zinc-blende silicon carbide, vanadium substitutional on carbon, charge state +3, off-site V (interstitial–vacancy-like), free-carrier scattering neglected, defect concentration 1×10²⁰ cm⁻³
functional: PBEsol (partly with r2SCAN force constants) + T-matrix and Boltzmann transport
remark: the same calculation in r2SCAN missed its lab check on dopants that give free carriers; the defect's scattering is probably a little low; may not be converged in the phonon mesh
phonon thermal conductivity degradation (T = 300 K): 69 %
increase in inverse thermal conductivity at 300 K: 4.5 m K/kW